| crystal | space group | system | functional | remark | result |
|---|---|---|---|---|---|
| free-standing (111) slab of monoclinic (P21/c) ZrO2 with 3 cation layers | - | per face and per 49 Å² cell: 4 O exchanged, each for 2 F | r2SCAN+rVV10 | not checked against measurements | mean surface M–(μ_3-O) bond distance 2.10 angstrom; mean Bader charge of 3-coordinate oxygen at the surface -1.29 e; mean surface M–(μ_4-O) bond distance 2.23 angstrom; mean Bader charge of 4-coordinate oxygen at the surface -1.35 e |
| gas-phase dissociation IrCp(CO)(CNMe)⁻ → Ir(CO)(CNMe)⁻ + Cp | - | CNMe: methyl isocyanide | ωB97M-V//ωB97X-D3(BJ) | not checked against measurements; far from the other functionals; the ion is at best metastable; a dipole-bound anion wouldn't show in this basis | dissociation energy D_0 2.53 eV |
| the gas-phase dissociation HOCH2CH2OH → HOCH2CH2O + H | - | parent molecule: ethylene glycol | CCSD(T)//ωB97X-D3(BJ) | not checked against measurements | energy required to break the bond at T = 0 K 4.48 eV |
| clean Si(001)-2×1 with a single Ga atom immediately beneath the site | - | reaction AsH3(g) → AsH2* + H* (dissociative adsorption) at the two atoms of one dimer (bare Si and bare Si), 2.36 nm² slab cell | r2SCAN+rVV10 | - | d(As–Si) at the TS (bond formed) 2.40 angstrom; d(H–Si) at the TS (bond formed) 2.15 angstrom; R(As-H) in the transition-state geometry, bond broken 1.63 angstrom; lower bound on the TS imaginary frequency 848 1/cm |
| clean silicon (001) 2×1 surface with one tin atom in the nearest like top-layer site not bonded to the site | - | reaction SiH3CH3(g) → SiH2CH3* + H* (dissociative adsorption) at the two atoms of one dimer (bare Si and bare Si), 2.36 nm² slab cell | r2SCAN+rVV10 | not checked against measurements | ΔE_ads before reaction (negative if bound) -0.66 eV; energy of the product relative to the separated reactants -2.28 eV |
| amorphous In-Ga-Zn oxide (In:Ga:Zn = 1:1:4) | - | Zn atom (bonded to 4 O; 3.83 Å from the defect) at an O vacancy holding two H (charge 0; as two H on metals; the missing O was bonded to 4 Zn; nearest metals Zn at 1.9 Å, Zn at 2.0 Å, Zn at 2.1 Å, Zn at 2.1 Å and Zn at 3.7 Å) | r²SCAN | such values missed their lab check; a learned potential made the glass; includes a lasting rearrangement of the glass | C_Q(⁶⁷Zn) 21.3 MHz; asymmetry parameter η of the electric field gradient tensor 0.70 |
| post-reactive complex for BCl3 + AlH(CH3)2 → BHCl2 + Al(CH3)2Cl (ligand exchange, gas phase) | - | singlet state | r2SCAN-D4//ωB97X-D3(BJ) | not checked against measurements | enthalpy at 298 K with respect to the infinitely separated reactants -149.5 kJ/mol |
| α-quartz SiO2 | P3221 | As on Si's site next to C on Si's site, charge 0, spin 1/2, about C1 symmetry, nucleus: O with 1 Si at 1.62 Å and 1 As at 1.73 Å, 1.73 Å from the atom with the most spin, the higher in isotropic coupling's size of 2 such | DD-PBE0 on HSE06 geometries | this charge is never the stable one | ¹⁷O isotropic hyperfine coupling constant -20.3 MHz; A_dip(¹⁷O) (A∥ = A_iso + 2A_dip) -8.24 MHz; ¹⁷O NQCC -8.18 MHz; spin density integrated over the atom's Voronoi cell 0.041 electrons |
| anatase TiO2:Al (4 Al replacing Ti, 2 O vacancies, 16-formula-unit cell) | - | lowest in energy of the arrangements tried, relaxed to σ_ij = 0, P-1 space group, indexed on the ideal anatase cell with a ≤ b | r2SCAN+rVV10 | this method missed its lab check; a lower form of the anatase cell exists | soft-mode wavenumber along a 317 1/cm; frequency of the b-polarised soft phonon 326 1/cm; frequency of the c-polarised soft phonon 458 1/cm; relative weight of the soft mode in the phonon part of the permittivity (E ∥ a) 0.12; ratio of the soft-mode dielectric strength to the ionic permittivity along b 0.19; soft-mode share of the c-axis lattice permittivity 0.22 |
| non-crystalline Ga-Zn oxide of metal composition Ga:Zn = 1:1 | - | O atom (bonded to 2 Ga and 1 Zn; 3.62 Å from the defect) at an O vacancy (charge +2; the missing O was bonded to 2 Ga and 2 Zn; nearest metals Ga at 2.5 Å, Zn at 2.6 Å, Zn at 3.0 Å, Ga at 3.1 Å and Zn at 3.1 Å) | HSE06 on r2SCAN geometries | such values missed their lab check; a learned potential made the glass | ¹⁷O quadrupolar coupling constant C_Q 7.07 MHz |
| the gas-phase reaction PCl2(NH2) → PCl2 + NH2 | - | - | a collision-limit estimate on PBE0-D3(BJ) | not checked against measurements | upper-bound log10 k(p→∞) at 200 °C, with k in s⁻¹ -18.2; upper-bound log10 k(p→∞) at 300 °C, with k in s⁻¹ -11.9; upper-bound log10 k(p→∞) at 400 °C, with k in s⁻¹ -7.5 |
| non-crystalline In-Zn oxide of metal composition In:Zn = 1:1 | - | O atom (bonded to 3 In and 1 Zn; 3.83 Å from the defect) (the lower in coupling of 2 such) at an O vacancy (charge +2; the missing O was bonded to 4 In; nearest metals In at 1.8 Å, In at 2.3 Å, In at 2.7 Å, In at 2.7 Å and In at 3.4 Å) | r²SCAN | such values missed their lab check; a learned potential made the glass; the structure isn't a minimum in HSE06; includes a lasting rearrangement of the glass | ¹⁷O quadrupolar coupling constant C_Q -2.16 MHz; asymmetry parameter η of the electric field gradient tensor 0.83 |
| monoclinic Al3YN4 | Cm, No. 8 | Co_i center, alloy with an ordered atomic arrangement | r²SCAN | - | shortest Co–N bond length, q = +3 1.92 angstrom; shortest Co–N bond length, q = +2 1.95 angstrom; shortest Co–N bond length, q = +1 1.82 angstrom; shortest Co–N bond length, q = 0 1.83 angstrom; shortest Co–N bond length, q = -1 2.06 angstrom |
| CH3C(CH)C(CH2)CH3_ads → CH3C(C)C(CH2)CH3_ads + H_ads step on the Ru/Si-terminated surface of CsCl-type RuSi(110) | - | - | RPBE//rev-vdW-DF2 | not checked against measurements | ΔE of reaction with adsorbates at infinite separation 0.29 eV |
| amorphous multicomponent oxide with In, Ga and Zn cations in a mole ratio of 2:1:2 | - | O atom (neighbours Ga at 1.97 Å (which has 3 O), Zn at 2.01 Å (4 O), In at 2.15 Å (4 O), In at 2.32 Å (6 O); 2.5 Å from the defect) at an O vacancy (charge 0; the missing O was bonded to 1 In, 1 Ga and 1 Zn; nearest metals Ga at 1.5 Å, Zn at 1.6 Å, In at 2.2 Å, Zn at 3.3 Å and Zn at 3.4 Å) | LAK on r2SCAN geometries | such values missed their lab check; a learned potential made the glass | ¹⁷O quadrupolar coupling constant C_Q 1.73 MHz; asymmetry parameter η of the electric field gradient tensor 0.44 |
| gaseous ScBr⁺ | - | doublet, cation of: scandium monobromide | ωB97X-D3(BJ) | - | zero point energy (ZPE) 0.024 eV; vibrational wavenumber in the harmonic approximation 383 1/cm |
| Al7BN8 | Cm | Mo on B's site, an ordered alloy | r2SCAN with HSE06 band edges | less sure for a partly filled d or f shell; an unsure finite-size correction; the host's gap may be too narrow | trap level E_t − E_v (3+/2+) 1.03 eV; trap depth E_c − E_t (3+/2+) 4.05 eV |
| Cu(111) surface, no adsorbates or surface termination groups | - | reaction W(CO)6 → W(CO)5* + CO* (dissociative adsorption), 0.88 nm² slab cell | RPBE//r2SCAN+rVV10 | r2SCAN+rVV10 missed its lab check on barriers; a barrierless path may exist | activation energy from the adsorbed state 0.07 eV; energy of the transition state above the separated reactants 2.01 eV; activation energy for the back reaction 1.27 eV; max(E_j − E_i) over all states i and later states j of the reaction path 2.01 eV |
| β-AlNi | - | Ga_Ni center | PBEsol | not checked against measurements | Ω_rel 6.6 Å^3; strain derivative of the formation energy under tensile biaxial strain in the (001) plane -49 meV/%; ∂E_form/∂ε for [100] uniaxial loading with free lateral relaxation, tensile strain positive -15 meV/% |
| the gas-phase dissociation Ir(MeCp)(C4H6)⁻ (rearranged) → Ir(MeCp)⁻ + 1,3-C4H6 | - | ligand: butadiene | ωB97M-V//ωB97X-D3(BJ) | not checked against measurements; the ion is at best metastable | dissociation energy D_0 2.91 eV |
| halite-type Ga0.75Sc0.25N with lanthanum replacing 8.33% of the host cations | - | no applied stress, one SQS realization with cell contents Ga32Sc12La4N48 | PBEsol | not checked against measurements | unit-cell edge length a 4.462 angstrom |
| the gas-phase dissociative ionization e⁻ + SiMe2(OMe)2 → SiMe(OMe)2⁺ + CH3 + 2 e⁻ | - | - | r2SCAN-D4//ωB97X-D3(BJ) | not checked against measurements | thermodynamic threshold (T = 0 K) 9.80 eV |
| adsorbate-free Ru (0001) facet | - | S atom (in OS; bonded to O, and to 2 Ru of the surface) of reacted SOCl2 (split into OS (on Ru) and 2 × Cl (on Ru)), θ = 0.99 nm⁻² | r2SCAN ΔSCF on r2SCAN+rVV10 geometries | not checked against measurements; other products may be lower | S 2p3/2 core-level shift relative to S bonded to O and 2 Cl in gas-phase SOCl2, with the work function of the adsorbate-free surface added -6.57 eV; initial-state part of the S 2p3/2 shift (relative to S bonded to O and 2 Cl in gaseous SOCl2, after adding the adsorbate-free surface's work function) -2.83 eV; final-state (screening) part of the S 2p3/2 shift (relative to S bonded to O and 2 Cl in gaseous SOCl2, after adding the adsorbate-free surface's work function) -3.74 eV |
| aqueous cleavage of the Zn-O bond of Zn(OH)(H2O)2-OSn(OH)3 (a cluster model of an oxide of In, Ga, Zn or Sn, such as IGZO or ITO) by F⁻ | - | with 3 extra explicit water molecules and 1 M etchant, route where the new group first attaches to the metal | PBE0-D3(BJ)/SMD//B3LYP-D4 | this method missed its lab check; the metal has fewer neighbors than in many solids, so may react far more easily than its film; the metal may hold too few waters; ωB97M-V's barriers on metals are below measured ones; forms with a further bridge, which can be much lower, were left out | Gibbs free energy barrier at 25 °C (largest rise from the reactants or any preceding minimum) 35.0 kJ/mol; log10 k (Eyring, per bond, k in s⁻¹, 25 °C, 1 M etchant) 6.7 |
| isolated neutral Co–Bi atom pair | - | interaction energy as a fraction of the bare internuclear repulsion, lowest state identified | scalar-relativistic r2SCAN | not checked against measurements; r2SCAN's free Co atom has a configuration that isn't the lowest in CCSD(T); lacks spin-orbit coupling, which matters here | Coulomb screening factor for atoms 1.6 Å apart 0.000628; Coulomb screening factor for atoms 1.8 Å apart 0.000205; Coulomb screening factor for atoms 2 Å apart -2.14e-06; Coulomb screening factor for atoms 2.2 Å apart -9.71e-05 |
| D022 Al3Hf | I4/mmm | r2SCAN structure | r2SCAN + Boltzmann transport with a constant mean free path | this method missed its lab check | 295 K Hall concentration (unsigned, from the mean Hall coefficient) 2.61 ×10²² cm⁻³; μ_Hall/ℓ (T = 295 K, MFP ℓ in nm) 1.57 cm²/(V s) |
| an extra Zn atom in hydrogenated amorphous silicon nitride (SiN:H) with 20% H | - | mean over cells' lowest sites | r2SCAN+rVV10 on r2SCAN geometries | not checked against measurements; the glass is a bond-switching model; the guest binds to a flaw of the glass in some cells | trap level E_t − E_v (2+/0) 1.42 eV |
| wurtzite AlN with Li on 4.17% of the cation sites and V on 4.17% of the cation sites | - | stress-free, one quasi-random Al44Li2V2N48 cell, uniform polarization reversal through the layered hexagonal structure | PBEsol | the same calculation in r2SCAN+rVV10 missed its lab check; real films switch at far lower fields | intrinsic coercive field from max. dE/dP along the path, forward switching 21.0 MV/cm; intrinsic coercive field for backward switching, from the steepest slope of the energy path 19.4 MV/cm |
| rutile TiO2 with 1 Al for Ti and 1 interstitial H in 8 formula units | - | lowest arrangement found, (110) film clamped to the lattice of MoO2, space group P1, the ideal rutile cell's axes a ≤ b | PBEsol on r2SCAN+rVV10 geometries | this method missed its lab check | optical relative permittivity parallel to a 5.74; optical dielectric constant along the b axis 5.89; optical-frequency dielectric constant for E ∥ c 7.19 |
| gas-phase ion-pair formation e⁻ + In(acac) → In⁺ + acac⁻ + e⁻ | - | acac: acetylacetonato | CCSD(T)//ωB97X-D3(BJ) | not checked against measurements | thermodynamic threshold (T = 0 K) 6.89 eV |
| low-density amorphous structure of InGaZnO4 at 5.53 grams per cubic centimetre | - | Zn atom (bonded to 5 O at 1.93 to 2.26 Å), quenched, defect-free, sample ID 5 | r2SCAN with semicore states | such values missed their lab check; a learned potential made the glass | C_Q(⁶⁷Zn) 25.3 MHz |
| wurtzite-structure GaN | - | stress-free, single domain | r²SCAN | - | stiffness matrix element C11 362 GPa; stiffness matrix element C12 132 GPa; stiffness matrix element C13 95 GPa; stiffness matrix element C33 399 GPa; stiffness matrix element C44 98 GPa |